Computed values

The (101) surface of MnAl in P4/mmm (10.7 Å film) was studied in HSE06 (remark: doubtful: it includes the strain energy of another functional's geometry), where its surface energy equals 1.3 J/m2.

Within r²SCAN+SOC, a (010)-oriented surface of InPd<sub>4</sub>Sb<sub>3</sub> in Imm2, No. 44 (d<sub>slab</sub> = 5.6 Å) (remark: doubtful: it includes the strain energy of another functional's geometry) is found to have a surface energy of 1.1 J/m2.

A (110)-oriented surface of Fr<sub>2</sub>TlAlF<sub>6</sub> in Fm-3m, No. 225 (d<sub>slab</sub> = 6.4 Å) was studied in HSE06, where its surface energy equals 0.2 J/m2.

A (010)-oriented surface of Ta<sub>5</sub>Pt in Cmmm, No. 65 (d<sub>slab</sub> = 13.5 Å) was studied in EAM (force field), where its surface energy equals 2.1 J/m2.

A (11-20)-oriented surface of YScSe<sub>2</sub> in R3m, No. 160 (d<sub>slab</sub> = 7.6 Å) was studied in BEEF-vdW (remark: doubtful: it includes the strain energy of another functional's geometry), where its surface energy equals 0.9 J/m2.

Within CHGNet 0.3.0 (machine-learned potential), the (110) surface of VGeO4 in I41md (6.6 Å film) is found to have a surface energy of 0.5 J/m2.

Within optPBE-vdW, a (111)-oriented surface of L12 UPb<sub>3</sub> (d<sub>slab</sub> = 10.9 Å) (remark: not the ground state; doubtful: the cell isn't fully relaxed) is found to have a surface energy of 0.6 J/m2.

Within LDA, the (010) surface of Ag2AsS3 in Imm2 (5.7 Å film) (remark: doubtful: it includes the strain energy of another functional's geometry) is found to have a surface energy of 0.4 J/m2.

A (100)-oriented surface of Ta<sub>2</sub>Nb<sub>4</sub>CN<sub>5</sub> in C2/m, No. 12 (d<sub>slab</sub> = 16.9 Å) was studied in HSE06 (remark: doubtful: it includes the strain energy of another functional's geometry), where its surface energy equals 2.7 J/m2.

Within HSE12s, a (010)-oriented surface of SrAuP in Cmc2<sub>1</sub>, No. 36 (d<sub>slab</sub> = 11.5 Å) (remark: doubtful: it includes the strain energy of another functional's geometry) is found to have a surface energy of 0.7 J/m2.

A (001)-oriented surface of FePd<sub>3</sub>Cu in Cmcm, No. 63 (d<sub>slab</sub> = 7.7 Å) was studied in r2SCAN (remark: doubtful: it includes the strain energy of another functional's geometry), where its surface energy equals 1.8 J/m2.

Within PET-OMat-S (machine-learned potential), the (10-10) surface of CaLa2Ag6 in P6/mmm (21.4 Å film) is found to have a surface energy of 0.8 J/m2.

Within HISS, a (100)-oriented surface of RaBe<sub>2</sub>P<sub>2</sub> in I4/mmm, No. 139 (d<sub>slab</sub> = 7.5 Å) (remark: doubtful: it includes the strain energy of another functional's geometry) is found to have a surface energy of 0.8 J/m2.

Within HSE06, the (10-10) surface of Sr3PtGa3Ge2 in P-62m (18.6 Å film) (remark: doubtful: it includes the strain energy of another functional's geometry) is found to have a surface energy of 0.8 J/m2.

Within LDA, a (10-10)-oriented surface of Rb<sub>2</sub>AgRhCl<sub>6</sub> in P-3m1, No. 164 (d<sub>slab</sub> = 12.0 Å) (remark: doubtful: it includes the strain energy of another functional's geometry) is found to have a surface energy of 0.2 J/m2.

A (100)-oriented surface of Pt<sub>8</sub>PdCu<sub>2</sub> in C2/m, No. 12 (d<sub>slab</sub> = 13.4 Å) was studied in r²SCAN+rVV10, where its surface energy equals 2.4 J/m2.

A (001)-oriented surface of Sc<sub>6</sub>Ru<sub>5</sub>Sn in Immm, No. 71 (d<sub>slab</sub> = 6.8 Å) was studied in PET-OMat-S (machine-learned potential), where its surface energy equals 1.9 J/m2.

Within mBEEF, a (110)-oriented surface of dicopper trioxide in Fdd2, No. 43 (d<sub>slab</sub> = 14.9 Å) (remark: doubtful: it includes the strain energy of another functional's geometry) is found to have a surface energy of 1.3 J/m2.

A (0001)-oriented surface of YBiO<sub>3</sub> in R-3, No. 148 (d<sub>slab</sub> = 19.7 Å) was studied in r2SCAN, where its surface energy equals 1.2 J/m2.

A (001)-oriented surface of rocksalt yttrium monosulfide (d<sub>slab</sub> = 13.6 Å) was studied in PBEsol, where its surface energy equals 0.7 J/m2.

Within HSE06, a (110)-oriented surface of Y<sub>5</sub>RuCu<sub>4</sub> in P4/mmm, No. 123 (d<sub>slab</sub> = 9.6 Å) (remark: doubtful: it includes the strain energy of another functional's geometry) is found to have a surface energy of 1.2 J/m2.

The (11-20) surface of RhAl3 in P63/mmc (8.5 Å film) was studied in HSE06 (remark: doubtful: it includes the strain energy of another functional's geometry), where its surface energy equals 1.3 J/m2.

Within r2SCAN, a (101)-oriented surface of Cu<sub>2</sub>PSe<sub>4</sub> in I-42m, No. 121 (d<sub>slab</sub> = 4.8 Å) is found to have a surface energy of 0.2 J/m2.

A (001)-oriented surface of TiNiSi-type YPdAl (d<sub>slab</sub> = 7.7 Å) was studied in r²SCAN+D3(BJ)-ATM, where its surface energy equals 1.7 J/m2.